First-principles data

At the scalar-relativistic ωB97M-V level, the Tc–Sn pair (neutral atoms, isolated) (lowest electronic state found, head-on collision, by centre-of-mass energy) (remark: not checked against measurements) shows a distance of closest approach at 1 eV of 2.004 Å, a distance of closest approach at 3 eV of 1.908 Å, a distance of closest approach at 10 eV of 1.728 Å, a distance of closest approach at 30 eV of 1.501 Å, a distance of closest approach at 100 eV of 1.210 Å and a distance of closest approach at 300 eV of 0.947 Å.

According to scalar-relativistic CCSD(T), an isolated pair of neutral Y and Cd atoms (lowest electronic state found, head-on collision, by centre-of-mass energy) (remark: not checked against measurements) has a distance of closest approach at 3 eV of 2.196 Å, a distance of closest approach at 10 eV of 1.825 Å, a distance of closest approach at 30 eV of 1.503 Å, a distance of closest approach at 100 eV of 1.182 Å, a distance of closest approach at 300 eV of 0.928 Å and a distance of closest approach at 1000 eV of 0.688 Å.

According to scalar-relativistic CCSD(T), the Os–Bi pair (neutral atoms, isolated) (lowest electronic state found, head-on collision, by centre-of-mass energy) (remark: not checked against measurements) has a distance of closest approach at 300 eV of 1.054 Å.

At the scalar-relativistic PBE0 level, the P–Ba pair (neutral atoms, isolated) (lowest electronic state found, head-on collision, by centre-of-mass energy) (remark: not checked against measurements) shows a distance of closest approach at 1000 eV of 0.575 Å and a distance of closest approach at 3000 eV of 0.3868 Å.